Computed values

With vdW-DF-C09, we obtain for ordered GeS<sub>1.5</sub>Se<sub>0.5</sub> (Cm) an electron effective mass m* of 0.46 m_0. Calculations on AgGaSe2O8 (C2/m) (+3.6% uniaxial strain along [001], other dimensions held) with DFT (PBEsol) yield an electron effective mass m* of 0.41 m_0. With DFT (r2SCAN), we obtain for KAg2AsCl6 (R3) (on the lattice of KAg2SbCl6) (remark: doubtful: it relaxed to a cell whose proportions differ from the given one's by over 8%) an electron effective mass m* of 1.26 m_0. Calculations on SrCF (C2/m) (-1.5% biaxial strain in the (001) plane) with HSEsol yield an electron effective mass m* of 0.82 m_0.